Calculated properties

hydroxylated (1̄11) surface of monoclinic HfO₂ with 2.3 terminal and 2.3 bridging OH groups per nm², O atom (bonded to N, and to Hf of the surface) of intact adsorbed Co(CO)3(NO), θ = 0.76 nm⁻² by r2SCAN ΔSCF on r2SCAN+rVV10 geometries (remark: not checked against measurements; a bond of the surface opens) -> EB(O 1s) − EB(O 1s, O bonded to N in Co(CO)₃(NO) gas) -2.37 eV, ΔBE_initial(O 1s) vs. O bonded to N in Co(CO)₃(NO)(g) -1.07 eV, final-state contribution to the O 1s core-level shift relative to O bonded to N in gas-phase Co(CO)₃(NO) -1.30 eV
HfSi₂ (hafnium silicide) [Cmcm], free-standing (010) nanofilm (thickness 3.89 nm), [001] transport at 300 K, 26 atomic layers, two Si-terminated surfaces with an as-cut outer Si–Hf interlayer distance of 2.10 Å by PBEsol + non-self-consistent spin-orbit coupling on rescaled r2SCAN geometries (remark: not checked against measurements) -> ballistic Landauer conductance per width 19.2 G₀/nm, conductance per unit cross-section in the ballistic limit 0.385 ×10¹⁵ S/m², ballistic conductance per unit area normalised by its bulk value 0.926, (σ/τ)/(σ/τ)_bulk at equal constant τ 0.830
Y_Cu in a-Cu₅₀Zr₅₀, arithmetic mean over sites by RPBE on r2SCAN geometries (remark: not checked against measurements; a learned potential made the glass; some hops differ from the host atom's; only 1 site gave a value; sites were chosen for an easy hop of the host's atom) -> binding energy to a neighboring Cu vacancy (positive = attractive) -0.35 eV
monoclinic ZrO₂ [P2₁/c], Au atom occupying a Zr lattice site, charge 0, spin 1/2, about C1 symmetry, nucleus: O with 2 Zr at 2.08 to 2.12 Å and 1 O at 2.38 Å, with the most spin by DD-PBE0 on HSE06 geometries (remark: this charge is never the stable one) -> isotropic ¹⁷O HFCC -40.4 MHz, uniaxial hyperfine constant b of the oxygen-17 nucleus (A∥ = a + 2b) -117 MHz, ¹⁷O quadrupolar coupling constant CQ -13.1 MHz, Voronoi atomic spin population ρ 0.774 electrons
gas-phase addition Mo((CH3)3CN)2Cl2 + HI → Mo((CH3)3CNH)((CH3)3CN)Cl2I by PBE0-D3(BJ)//ωB97X-D3(BJ) (remark: not checked against measurements) -> activation enthalpy ΔH‡ at 298 K for the singlet pathway from isolated reactants -7.3 kJ mol⁻¹
undercoordinated Ge site (one dangling bond, three bonds to Ge) near the interface of a nitrided GeO₂ film with its Ge(001) substrate, 0.9 Å into the Ge from interface 2, total charge 0, reaction: Ge• + H2 → Ge-H + H by r2SCAN+rVV10 (remark: one path at one site in one model; not checked against measurements) -> ΔE of reaction, isolated reactants to isolated products 1.72 eV
monolayer WS₂ capped with amorphous HfO₂, O atom (bonded to 1 H at 0.96 Å and 2 Hf at 2.09 to 2.26 Å; bonded to the added H; 1.3 Å into the amorphous HfO2 from the interface) at interstitial H (charge +1; 0.5 Å into the amorphous HfO2 from the interface) in a stack by HSE06 ΔSCF on HSE06+D3(BJ) geometries (remark: atoms' shifts narrowly missed their lab check; one small model of the interface) -> O 1s binding energy shift with respect to the same atom without the defect 2.39 eV
bare Cu2O(111), F atom (bonded to Cu of the surface; one of 2 alike) of reacted NF3 (split into NO (with O from the slab, with no bond to the surface) and 3 × F (on Cu)), coverage 0.81 per nm² by HSE06 ΔSCF on r2SCAN+rVV10 geometries (remark: not checked against measurements; another termination may be more stable; the surface is metastable, as it has a lower form; includes a rearrangement of the slab; other products may be lower; less sure, as electrons probably drifted into a level that the hole pulls down) -> EB(F 1s) − EB(F 1s, F bonded to N in NF₃ gas) -6.98 eV
H-terminated Ge(100)-(2×1) (one H per dimer atom), band of the rock of CH3 bonded to N (mixed with the rock of CH3 bonded to C; the lower in wavenumber of 2 such; 4 modes per cell) at the reacting site after the step Ge-H* + Hf(NEtMe)4 → Ge-Hf(NEtMe)3* + HNEtMe, A_cell = 1.3 nm² by rev-vdW-DF2 (remark: not checked against measurements; the product may have lower forms) -> per-cell infrared absorption intensity for light polarized normal to the surface 0.9 km/mol
thermal ALD of CuAl2 on Al/Cu-terminated θ-CuAl2(101) from Cu(P(CH3)3)(acac), then Al(CH3)2Cl, then H2, doses: 10 Pa for 2 s then 100 Pa for 10 s then 100 Pa for 10 s, with 5 s purges, acac: acetylacetonate by a mean-field microkinetic model on RPBE//rev-vdW-DF2 (worse than guessing on published processes) (remark: this model missed its lab check; growth from the precursor alone may be false; the precursor already loosens a ligand as it lands; the model has no sink for the precursor's carbon, so any that stays limits growth; saturation is unsure, as dense layers rebuild the surface; no growth of CuAl2, with solid C favoured; that may be false, as this functional puts deposition too far uphill) -> net Al GPC at 100 °C 0.00 atoms/nm², net Cu GPC at 100 °C 0.00 atoms/nm², net Al GPC at 200 °C 0.00 atoms/nm², net Cu GPC at 200 °C 0.00 atoms/nm², net Al GPC at 300 °C 0.022 atoms/nm², net Cu GPC at 300 °C 0.011 atoms/nm²
NbN [P-6m2], Ga migration by the vacancy mechanism, on N's site, paired with a vacancy of N, rich limits set by the pure elements or spontaneous vacancies, ignoring other compounds by RPBE on r2SCAN geometries (remark: the same calculation in r2SCAN missed its lab check; diffusion in real samples may be far faster) -> activation energy of diffusion with equilibrium vacancies, Nb-rich 4.38 eV, activation energy of diffusion with equilibrium vacancies, N-rich 6.29 eV
product complex of the gas-phase protolysis Nb((CH3)3CN)(N(CH3)2)3 + HI → Nb((CH3)3CN)(N(CH3)2)2I + HN(CH3)2, singlet spin state by ωB97M-V//ωB97X-D3(BJ) (remark: not checked against measurements) -> H(298 K) − ΣH(free reactants, 298 K) -157.8 kJ mol⁻¹
zincblende Si₀.₅Ge₀.₅, Zn atom occupying a Si lattice site, ordered alloy, near-C3v defect with charge q = 0 and electron spin S = 1 by r2SCAN on HSE06 geometries (remark: probably depends on the cell's size) -> total spin population on the Ge atoms 1.13 electrons, total spin population on the Si atoms 0.74 electrons, total spin population on the Zn atoms 0.13 electrons
amorphous Ga-Zn oxide (Ga:Zn = 5:1), O atom (bonded to 2 Ga and 1 Zn at 1.79 to 2.09 Å), defect-free, quenched sample 6 by HSE06 on r2SCAN geometries (remark: such values missed their lab check; a learned potential made the glass) -> nuclear quadrupole coupling constant C_Q of ¹⁷O 5.03 MHz
VN (vanadium nitride) [P6̄m2], vacancy-assisted Fe migration, replacing vanadium, with a vanadium-site vacancy as its partner by DFT-r2SCAN (remark: not checked against measurements) -> binding energy of the solute–vacancy pair (positive values mean binding) 0.11 eV
α-Al₂O₃ [R3̄c], complex formed by a Zr atom occupying an Al lattice site and a H interstitial defect, most favourable atomic arrangement for each defect charge by DD-r2SCAN (remark: not checked against measurements) -> relaxation volume (charge state -1, electron reservoir at the VBM) 15.8 Å3, defect relaxation volume in charge state -1 at EF = E_CBM 7.8 Å3